Calculations on a Ga atom (bonded to 4 O; 2.85 Å from the defect) at interstitial H (charge -1; as H on metal; nearest metals Ga at 1.6 Å, Zn at 2.0 Å, Ga at 2.7 Å, Ga at 2.8 Å and Zn at 3.0 Å) in a-InGaZnO4 obtained at a quenching rate of 3 K ps⁻¹ with r2SCAN (remark: such values missed their lab check; a learned potential made the glass; usually not the lowest form at this charge) yield a C_Q(⁷¹Ga) of 24.5 MHz and a quadrupolar asymmetry parameter η_Q of 0.20.